DFT results

Crystal; Space group; Functional; Computed electronic band gap [eV]
CH3F2NOS; P-1; r2SCAN+D3(BJ); 5.7
Al3NiCoIrZr3; P-62m; r2SCAN meta-GGA; 0.0